DFT results

crystal  symmetry  theory  remark  formation energy referenced to the F-43m phases of YPtSb and LuPtSb [meV per atom]
YLuPt2Sb2  P-4m2  HSE03  doubtful: it includes the strain energy of another functional's geometry  0.705